Simulation summary

Formula  Space group  Case  measured  Theory  Result
Ti2MnMgO6  R3, rhombohedral  -  -  PBE+U  formation energy from the elements -3.2 eV per atom
rhombohedral TiBaO3  -  -1.2% biaxial strain in the (0001) plane  -  DFT (LDA)  hole effective mass (harmonic mean over directions) 1.094 m_0; strain energy Es 4.640 meV atom⁻¹; direction-averaged in-plane stress σip (positive for tension) -4.812 GPa
MgVPCl  P4/mmm  -0.75% biaxial strain in the (001) plane  -  DFT-PBE  strain component in the direction normal to (001) 0.200 %
BiK2SbTe4  C2/m, monoclinic  -  -  PET-OMat-S (machine-learned potential)  wavenumber of the lowest-lying optical phonon at the Brillouin zone centre (negative if imaginary) 42.56 cm-1
B2 PdAl  -  -1.6% uniaxial strain along [110]  -  MEAM (force field)  V/N 13 Å³ per atom
Sn3Si2  Cm  -3% biaxial strain in the (001) plane  -  B3LYP  calculated lowest direct band-gap energy E_dir 1.111 eV
zincblende GaP  -  -  bulk modulus = 89 GPa (cubic)  DFT-PBEsol  bulk modulus B0 86 GPa
CdZn3S2Te2  Amm2  Imm2 order  -  Stillinger-Weber (force field)  V/N 25 Å³ per atom